First-principles data

[r2SCAN] K2BaIrO5 (space group Immm): Ir–O nearest-neighbor distance = 1.93 Å, K–O nearest-neighbor distance = 2.69 Å, Ba–O nearest-neighbor distance = 2.84 Å
[r2SCAN] CuSeO4 (space group C2221): Se–O nearest-neighbor distance = 1.64 Å, Cu–O nearest-neighbor distance = 1.93 Å
[r2SCAN+rVV10] hexagonal Br4 H2 Ho1 Pr1 (space group P-6m2, hexagonal): Ho–H nearest-neighbor distance = 2.25 Å, Pr–H nearest-neighbor distance = 2.25 Å, Ho–Br nearest-neighbor distance = 2.92 Å, Pr–Br nearest-neighbor distance = 3.01 Å
[r2SCAN] PtSn4-type IrSn4: Ir–Sn nearest-neighbor distance = 2.76 Å
[r2SCAN+rVV10] monoclinic C12H11ClN2O (space group P21, monoclinic): H–N nearest-neighbor distance = 1.04 Å, C–H nearest-neighbor distance = 1.08 Å, C–O nearest-neighbor distance = 1.25 Å, C–N nearest-neighbor distance = 1.31 Å, C–C nearest-neighbor distance = 1.36 Å, C–Cl nearest-neighbor distance = 1.74 Å
[r2SCAN] tetragonal La1 O2 Pu1 Te1 (space group I4mm, tetragonal): Pu–O nearest-neighbor distance = 2.34 Å, La–O nearest-neighbor distance = 2.38 Å, Pu–Te nearest-neighbor distance = 3.52 Å
[r2SCAN+rVV10] rhombohedral Br6 Ge1 Hg1 K2 (space group R3, rhombohedral): Ge–Br nearest-neighbor distance = 2.73 Å, Hg–Br nearest-neighbor distance = 2.77 Å, K–Br nearest-neighbor distance = 3.26 Å
[r2SCAN+U+rVV10] triclinic Cl6 Co1 Mn1 Rb1 (space group P1, triclinic): Mn–Cl nearest-neighbor distance = 2.31 Å, Co–Cl nearest-neighbor distance = 2.36 Å, Rb–Cl nearest-neighbor distance = 3.22 Å